Computed values

At the optB88-vdW//rev-vdW-DF2 level, hydrogen transfer from adsorbed BH2N(C(CH3)(NCH3))(CH3) to the Ru(10-15) surface leaving adsorbed BHN(C(CH3)(NCH3))(CH3) (remark: the same calculation in rev-vdW-DF2 missed its lab check; a lower, chelated state may have been missed) shows a forward activation barrier from the adsorbed reactant of 0.18 eV.